Calculations on HfZrCo2 (P4/mmm) with r2SCAN yield an electric field gradient Vzz at Hf of 0.95 ×10²¹ V/m², a quadrupole asymmetry parameter for hafnium of 0.00, a Hf quadrupolar coupling constant CQ (absolute value) of 77.4 MHz, a max. NQR freq. (Hf) of 16.6 MHz, an electric field gradient Vzz at Zr of -0.51 ×10²¹ V/m² and a quadrupole asymmetry parameter for zirconium of 0.00.
Calculations on EuHf(SO4)3 (R3c, No. 161) with r2SCAN yield an electric field gradient Vzz at Eu of 11.8 ×10²¹ V/m², a quadrupole asymmetry parameter for europium of 0.00, a Eu quadrupolar coupling constant CQ (absolute value) of 258 MHz, a max. NQR freq. (Eu) of 77.3 MHz, an electric field gradient Vzz at Hf of -2.70 ×10²¹ V/m² and a quadrupole asymmetry parameter for hafnium of 0.00.
Calculations on Na2Al2SiS6 (Cc) with r2SCAN yield an electric field gradient Vzz at Si of -1.08 ×10²¹ V/m² and a quadrupole asymmetry parameter for silicon of 0.52.
With r2SCAN, we obtain for CaAl2GeO6 (R-3, No. 148) an electric field gradient Vzz at Ca of -4.81 ×10²¹ V/m², a quadrupole asymmetry parameter for calcium of 0.00, a Ca quadrupolar coupling constant CQ (absolute value) of 4.74 MHz, a max. NQR freq. (Ca) of 1.02 MHz, an electric field gradient Vzz at Al of 1.27 ×10²¹ V/m² and a quadrupole asymmetry parameter for aluminum of 0.00.
Calculations on AgZn4Ga (F-43m) with r2SCAN yield an electric field gradient Vzz at Ag of 0.00 ×10²¹ V/m², an electric field gradient Vzz at Zn of -4.02 ×10²¹ V/m², a quadrupole asymmetry parameter for zinc of 0.00, a Zn quadrupolar coupling constant CQ (absolute value) of 11.9 MHz, a max. NQR freq. (Zn) of 3.56 MHz and an electric field gradient Vzz at Ga of 0.00 ×10²¹ V/m².
With r2SCAN+rVV10, we obtain for K2LiTiAs2 (Ibam, No. 72) an electric field gradient Vzz at As of 7.47 ×10²¹ V/m², a quadrupole asymmetry parameter for arsenic of 0.36, an As quadrupolar coupling constant CQ (absolute value) of 56.2 MHz and a max. NQR freq. (As) of 28.7 MHz.
With r2SCAN+rVV10, we obtain for KUS2 (R-3m) an electric field gradient Vzz at K of -1.62 ×10²¹ V/m², a quadrupole asymmetry parameter for potassium of 0.00, a K quadrupolar coupling constant CQ (absolute value) of 2.36 MHz, a max. NQR freq. (K) of 1.18 MHz, an electric field gradient Vzz at S of -0.04 ×10²¹ V/m² and a quadrupole asymmetry parameter for sulfur of 0.00.
With r2SCAN+rVV10, we obtain for Ba2AuSe (Cmcm, No. 63) an electric field gradient Vzz at Se of 0.99 ×10²¹ V/m² and a quadrupole asymmetry parameter for selenium of 0.57.